First-principles data

When the reaction O-[C3H9Si]* + Ru(EtCp)(NC4H4) → O-Ru(NC4H4)* + [C3H9Si]EtCp (Ru(EtCp)(NC4H4) = (ethylcyclopentadienyl)(pyrrolyl)ruthenium) at a full inhibitor layer of (dimethylamino)trimethylsilane (bound by SiMe3(NMe2) + H* → SiC3H9* + C2H7N; 0.7 per nm²) on methyl-terminated amorphous SiO2 with residual OH (2.8 Si-CH3 and 1.4 OH per nm²), a model of SiOCH (1.45 nm² surface unit cell, gas-phase pressure of 10 Pa) is calculated with transition-state theory on r2SCAN+rVV10 (remark: not checked against measurements; a higher saddle may lie on the way; from a constrained structure, not a true saddle; one patch of a glass that a learned potential made; the slab may have a lower form; with estimated vibrations), the log10 of the pre-exponential factor for the reaction from the adsorbed state in s⁻¹ at 250 °C is 11.8 and the log10 of the first-order rate constant for reaction of the adsorbed species, in s⁻¹, at 250 °C is -31.5.
We ran transition-state theory on r2SCAN+rVV10 on the reaction N-H* + HfCl4 → N-HfCl3* + HCl at a full inhibitor layer of HCOOH (bound by HCOOH + NH2* → CHO2* + NH3; 4.3 per nm²), less one molecule per cell, on amorphous Si3N4 surface with 4.3 NH2 nm⁻² and 4.3 NH nm⁻² (1.16 nm² surface unit cell, gas-phase pressure of 10 Pa) (remark: not checked against measurements; its edge-sharing tetrahedra may be unusually reactive; one patch of a glass that a learned potential made; the slab has a lower form; with estimated vibrations) and found that its log10 of the pre-exponential factor for the reaction from the adsorbed state in s⁻¹ at 250 °C is 13.1 and its log10 of the first-order rate constant for reaction of the adsorbed species, in s⁻¹, at 250 °C is -1.8.
We ran transition-state theory on r2SCAN+rVV10 on the reaction HfCl4 → HfCl3* + Cl* at a full inhibitor layer of iodoethane (bound by EtI → C2H5* + I*; 1.7 per nm²) on a-HfO2 (6.7 OH/nm²) (1.19 nm² surface unit cell, gas-phase pressure of 10 Pa) (remark: not checked against measurements; one patch of a glass that a learned potential made; with estimated vibrations) and found that its log10 of the pre-exponential factor for the reaction from the adsorbed state in s⁻¹ at 250 °C is 12.7 and its log10 of the first-order rate constant for reaction of the adsorbed species, in s⁻¹, at 250 °C is 1.9.
We ran transition-state theory on r2SCAN+rVV10 on the reaction Mo(NtBu)2(NMe2)2 → Mo(NtBu)2(NMe2)* + NMe2* (Mo(NtBu)2(NMe2)2 = bis(tert-butylimido)bis(dimethylamido)molybdenum) at a full inhibitor layer of pyridine (bound by pyridine → C5H4N* + ½ H2; 4.7 per nm²) on bare W(110) (1.48 nm² cell, gas at 10 Pa) (remark: not checked against measurements; a structure isn't fully relaxed; from a constrained structure, not a true saddle; with estimated vibrations) and found that its log10 of the pre-exponential factor for the reaction from the adsorbed state in s⁻¹ at 250 °C is 9.3 and its log10 of the first-order rate constant for reaction of the adsorbed species, in s⁻¹, at 250 °C is -59.5.
When the reaction [C2H6N]* + RuCp2 → C5H5* + [C2H6N]Ru(C5H5) (RuCp2 = bis(cyclopentadienyl)ruthenium) at a full inhibitor layer of bis(dimethylamino)dimethylsilane (bound by SiMe2(NMe2)2 → SiC4H12N* + C2H6N*; 1.1 per nm²) on clean TiN(100) (1.78 nm² surface unit cell, gas-phase pressure of 10 Pa) is calculated with transition-state theory on r2SCAN+rVV10 (remark: not checked against measurements; a structure isn't fully relaxed; an upper limit; from a constrained structure, not a true saddle; its electronic state is in doubt; with estimated vibrations), the log10 of the pre-exponential factor for the reaction from the adsorbed state in s⁻¹ at 250 °C is 12.8 and the log10 of the first-order rate constant for reaction of the adsorbed species, in s⁻¹, at 250 °C is -20.7.
When the reaction [C4H9S]* + Ta(NMe2)5 → NMe2* + [C4H9S]Ta(NMe2)4 (Ta(NMe2)5 = pentakis(dimethylamido)tantalum) at a full inhibitor layer of butanethiol (bound by BuSH → C4H9S* + ½ H2; 5.7 per nm²) on Ru (0001), bare (1.57 nm² surface unit cell, gas-phase pressure of 10 Pa) is calculated with transition-state theory on r2SCAN+rVV10 (remark: not checked against measurements; a surface atom is drawn up, over an unknown barrier; an inhibitor lifts off the surface, over an unknown barrier; from a constrained structure, not a true saddle; with estimated vibrations), the log10 of the pre-exponential factor for the reaction from the adsorbed state in s⁻¹ at 250 °C is 9.6 and the log10 of the first-order rate constant for reaction of the adsorbed species, in s⁻¹, at 250 °C is -68.6.
We ran transition-state theory on r2SCAN+rVV10 on the reaction MoO2Cl2 → MoO2Cl* + Cl* at a full inhibitor layer of butylphosphonic acid (bound by BuPO3H2 → PC4H10O3* + ½ H2; 5.4 per nm²) on Cu (111), bare (1.48 nm² surface unit cell, gas-phase pressure of 10 Pa) (remark: not checked against measurements; from a constrained structure, not a true saddle; includes a rearrangement of the surface; the inhibitors move aside, over an unknown barrier; the top may be a constrained point on the way into the layer; with estimated vibrations) and found that its log10 of the pre-exponential factor for the reaction from the adsorbed state in s⁻¹ at 400 °C is 13.3 and its log10 of the first-order rate constant for reaction of the adsorbed species, in s⁻¹, at 400 °C is -1.3.
We ran transition-state theory on r2SCAN+rVV10 on the reaction O-H* + MoO2Cl2 → O-MoO2Cl* + HCl at a full inhibitor layer of 1,2-ethanedithiol (bound by ethanedithiol + OH* → C2H5S2* + H2O; 2.7 per nm²) on a-Al2O3 (7.2 OH/nm²) (1.11 nm² surface unit cell, gas-phase pressure of 10 Pa) (remark: not checked against measurements; one patch of a glass that a learned potential made; the slab has a lower form; with estimated vibrations) and found that its log10 of the pre-exponential factor for the reaction from the adsorbed state in s⁻¹ at 400 °C is 13.2 and its log10 of the first-order rate constant for reaction of the adsorbed species, in s⁻¹, at 400 °C is 0.9.
We ran transition-state theory on r2SCAN+rVV10 on the reaction Ru(tmm)(CO)3 → C7H5O3Ru* + H* (by C-H scission; Ru(tmm)(CO)3 = tricarbonyl(trimethylenemethane)ruthenium) at a full inhibitor layer of aniline (bound by aniline → C6H6N* + ½ H2; 2.6 per nm²) on Mo (110), bare (1.54 nm² surface unit cell, gas-phase pressure of 10 Pa) (remark: not checked against measurements; the inhibitors move aside, over an unknown barrier; with estimated vibrations) and found that its log10 of the pre-exponential factor for the reaction from the adsorbed state in s⁻¹ at 250 °C is 10.6 and its log10 of the first-order rate constant for reaction of the adsorbed species, in s⁻¹, at 250 °C is -11.8.